## a-SiO2 with a surface OH coverage of 4.1 per nm², H2 adsorbed on a full inhibitor layer of 1,2,4-triazole (bound by triazole + OH* → C2H2N3* + H2O; 3.4 per nm²), 1.45 nm² periodic slab model
optB88-vdW//r2SCAN+rVV10 results
remark: r2SCAN+rVV10 missed its lab check on layers' densities and losses; one patch of a glass that a learned potential made; the slab has a lower form
energy of molecular adsorption, with negative values meaning bound: -0.15 eV